DFT results

| Crystal | Symmetry | Case | Theory | Energy of formation [eV per atom] | measured |
|---|---|---|---|---|---|
| KCrS2 | Fd-3m | - | r2SCAN | -1.16 | - |
| Sm6MoTe2 | P-62m | - | r2SCAN | -0.66 | - |
| V3Li3O8 | C2, no. 5 | - | r2SCAN | -2.52 | - |
| VAsO4 | P21212 | - | r²SCAN+U | -1.82 | - |
| MnAg2Se2 | P-3m1, no. 164 | - | r²SCAN+rVV10 | -0.37 | - |
| Rh5FeMg2B2 | P4/mbm, no. 127 | - | r2SCAN | -0.56 | - |
| ZnMg2As2 | Cmc21, no. 36 | - | PBE | -0.44 | - |
| PaGaSr2O6 | P21/c, no. 14 | - | r2SCAN | -3.18 | - |
| Ni3Fe2GeO8 | R-3m | - | r²SCAN+U | -1.58 | - |
| TlSi2BTe6 | P1 | - | HSEsol | -0.07 | - |
| ordered Hf1.5Zr0.5Ni | Fmm2, no. 42 | - | PBE | -0.33 | - |
| IrFeSrNaO6 | R3, no. 146 | - | r²SCAN+U | -1.77 | - |
| Co7Ti4Ge6 | Im-3m, no. 229 | - | r2SCAN | -0.42 | - |
| TlCsO2 | R-3m, no. 166 | - | r2SCAN | -1.05 | - |
| BeNaN | P42/mmc, no. 131 | - | r²SCAN+rVV10 | -0.48 | - |
| BaB2O4 | R-3c, no. 167 | - | r2SCAN | -2.90 | - |
| KI | Fm-3m | - | r²SCAN+rVV10 | -1.69 | formation enthalpy -78.3 kcal/mol (NaCl type, 298 K) |
| PbPdSc2 | Fm-3m, no. 225 | - | PBE | -0.58 | - |
| NbCuTl2S4 | Fddd, no. 70 | - | r²SCAN+rVV10 | -0.75 | - |
| Ir6Zr2C | Fm-3m, no. 225 | no spin | r2SCAN | -0.66 | - |
| half-Heusler BiPtLa | - | - | PBE | -1.04 | - |
| Mg2Mn2CrO8 | Cm | - | r²SCAN+U | -2.24 | - |
| Zn8Hf4La | P6/mmm, no. 191 | - | r2SCAN | -0.28 | - |
| FeTlLi2O4 | I-42m, no. 121 | - | r2SCAN | -1.56 | - |
| RhLuGe | Pnma, no. 62 | - | PBEsol | -1.01 | - |
| Li2NaBN2 | Pnnm, no. 58 | - | r2SCAN | -0.88 | - |
| PtRaO3 | Pnma, no. 62 | - | r2SCAN | -1.69 | - |
| U2CaTeO10 | P1, no. 1 | - | r2SCAN | -2.68 | - |
| Cm2RuSi3 | Fmmm, no. 69 | - | r2SCAN | -0.68 | - |
| Sr2CrVO6 | Fm-3m | - | r²SCAN+rVV10 | -3.00 | - |
| HgAgF8 | P-1, no. 2 | - | PBE | -0.84 | - |
| TlSbF4 | P21/c, no. 14 | - | r2SCAN | -2.34 | - |